Crystal  System  Theory  Remark  Result
bare W(110)  reaction Ru(EtCp)2 → C14H17Ru* + H* (by C-H scission; Ru(EtCp)2 = bis(ethylcyclopentadienyl)ruthenium) at a full inhibitor layer of butanethiol (bound by BuSH → C4H9S* + ½ H2; 6.1 per nm²), 1.48 nm² cell, gas at 10 Pa  transition-state theory on optB88-vdW//r2SCAN+rVV10  not checked against measurements; from a constrained structure, not a true saddle; the final products' energy is unknown; with estimated vibrations  lg(r_net / s⁻¹) per site, competing pathways excluded, T = 150 °C -65.2; lg(r_net / s⁻¹) per site, competing pathways excluded, T = 250 °C -53.1; lg(r_net / s⁻¹) per site, competing pathways excluded, T = 350 °C -44.8
amorphous HfO2 with 6.7 OH per nm²  inhibitor layer of (3-aminopropyl)triethoxysilane (bound by APTES + H* → SiC7H18NO2* + C2H6O), 1.19 nm² cell  optB88-vdW//r2SCAN+rVV10  r2SCAN+rVV10 missed its lab check on layers' densities and losses; one patch of a glass that a learned potential made  saturation density of molecules, until sites are exhausted or further molecules bind over 1.1 eV more weakly than the first 1.7 molecules per nm²
amorphous SiO2 with 4.1 OH per nm²  reaction Mo(MeCp)(CO)2(NO) → Mo(MeCp)(CO)(NO)* + CO (Mo(MeCp)(CO)2(NO) = dicarbonyl(methylcyclopentadienyl)(nitrosyl)molybdenum) at a full inhibitor layer of (dimethylamino)trimethylsilane (bound by SiMe3(NMe2) + H* → SiC3H9* + C2H7N; 2.8 per nm²), 1.45 nm² cell, gas at 10 Pa  transition-state theory on HSE06-D3(BJ)//r2SCAN+rVV10  not checked against measurements; one patch of a glass that a learned potential made; the slab has a lower form; with estimated vibrations  lg(r_net / s⁻¹) per site, competing pathways excluded, T = 150 °C -25.1; lg(r_net / s⁻¹) per site, competing pathways excluded, T = 250 °C -20.7; lg(r_net / s⁻¹) per site, competing pathways excluded, T = 350 °C -17.7
bare TiN(100)  reaction Ru(tmm)(CO)3 → Ru(tmm)(CO)2* + CO* (Ru(tmm)(CO)3 = tricarbonyl(trimethylenemethane)ruthenium) at a full inhibitor layer of (dimethylamino)dimethyl(octyl)silane (bound by SiMe2(nOct)(NMe2) → SiC12H28N* + ½ H2; 1.1 per nm²), 1.78 nm² cell  r2SCAN+rVV10  not checked against measurements; other bonds change too  adsorbed-product state energy with respect to the isolated reactants -0.63 eV
clean copper (111) surface  reaction SiH3(NSi2H6) → SiH2(NSi2H6)* + H* at a full inhibitor layer of aniline (bound by aniline → C6H6N* + ½ H2; 5.4 per nm²), less one molecule per cell,, 1.48 nm² cell  rev-vdW-DF2//r2SCAN+rVV10  not checked against measurements; an unconfirmed saddle; the top may be a constrained point on the way into the layer  apparent activation energy relative to the separated reactants 0.46 eV; ΔE‡ (from the adsorbed state) 0.79 eV; ETS(inhibited) − ETS(uninhibited), each at its best site 0.99 eV
clean ruthenium (0001) surface  reaction Ru(EtCp)2 → C14H17Ru* + H* (by C-H scission; Ru(EtCp)2 = bis(ethylcyclopentadienyl)ruthenium) at a full inhibitor layer of (dimethylamino)dimethyl(octyl)silane (bound by SiMe2(nOct)(NMe2) → SiC12H28N* + ½ H2; 1.9 per nm²), less one molecule per cell,, 1.57 nm² cell  r2SCAN+rVV10  the reference layer relaxed to a lower form  partial charge of the reacting Ru atom at the transition state from Bader analysis 0.07 e; partial charge of the reacting C atom at the transition state from Bader analysis -0.25 e; partial charge of the reacting H atom at the transition state from Bader analysis -0.03 e